Compound	Symmetry	Case	Method	Remark	Surface energy per unit area [J/m2]
La3MoO6 (lanthanum molybdenum oxide)	R-3	(11-20) slab	r2SCAN+U	may be polar	1.14
Cs-Ba-Bi compound Cs2Ba3Bi4	Pnma	(100) slab	r2SCAN+rVV10	-	0.51
AgMn2AlTe4	I-42m	(102) surface	r2SCAN+rVV10	-	0.49
Hf-Zn compound HfZn3	P63/mmc	(11-20) slab	DFT-r2SCAN	-	1.48
KC12(PF6)	P-1	(01-1) surface	r2SCAN+rVV10	perhaps lowered by a distortion	2.00
TaPtAs (tantalum platinum arsenide)	Pnma	(112) slab	DFT-PBEsol	-	0.99
ordered CdTe0.875Se0.125	F-43m	(210) slab	r2SCAN+rVV10	-	0.57
Mo-Mn compound Mo3Mn	P4/nmm	(103) slab	DFT-r2SCAN	-	2.85
TaNb2N5 (tantalum niobium nitride)	C2/m	(001) slab	DFT-r2SCAN	-	0.75
Cr2GeSnTiZr	Pmc21	(010) slab	DFT-r2SCAN	-	1.64
Li6SbOF	F-43m	(311) surface	r2SCAN+rVV10	may be polar	0.59
B2BeO4	R-3	(10-11) slab	DFT-r2SCAN	-	1.52
Y2Fe3CoGe4 (yttrium iron cobalt germanide)	P-4m2	(102) slab	DFT-r2SCAN	-	1.41
Mn-Fe compound Mn2Fe5	P-1	(-111) slab	DFT-r2SCAN	-	2.24
AlMgS5ScZn	P3m1	(01-11) slab	DFT-r2SCAN	-	0.47
Ti6Ge5 (titanium germanide)	Ibam	(001) slab	DFT-r2SCAN	-	1.69
B4C	Cmc21	(021) surface	DFT-r2SCAN	may be polar	3.22
CrTa17N9	P1	(-111) surface	DFT-r2SCAN	-	3.03
Cs2CdGe4 (cesium cadmium germanide)	Fddd	(012) slab	DFT-r2SCAN	-	0.15
ZrNb2MnFe4	R3m	(02-21) surface	DFT-r2SCAN	-	2.38
As2Rb6S4Se3Te	Cm	(100) slab	DFT-r2SCAN	-	0.18
SrCd2Sb2 (strontium cadmium antimonide)	P-3m1	(01-13) slab	r2SCAN+rVV10	-	0.63
K2SnTe5	I4/mcm	(100) surface	DFT-r2SCAN	-	0.18
Ta2TcO7 (tantalum technetium oxide)	I-4m2	(114) slab	DFT-r2SCAN	-	1.20
K5Ti6Te12	P1	(-121) surface	r2SCAN+rVV10	-	0.19
HfOSe	P213	(110) surface	r2SCAN+rVV10	-	1.00
Sc2O3	R-3c	(10-14) surface	DFT-r2SCAN	-	1.66
In2TeS2	I41md	(110) surface	r2SCAN+rVV10	-	0.49
KTlBiF6 (potassium thallium bismuth fluoride)	Pmmm	(101) slab	DFT-r2SCAN	-	0.19
Ba3NbO6 (barium niobium oxide)	P1	(110) slab	DFT-r2SCAN	may be polar	0.59
Ni3Sn4	C2/m	(11-1) surface, no spin	DFT-r2SCAN	-	1.07
V-Rh compound V3Rh2	I4/mmm	(105) slab	DFT-r2SCAN	-	2.25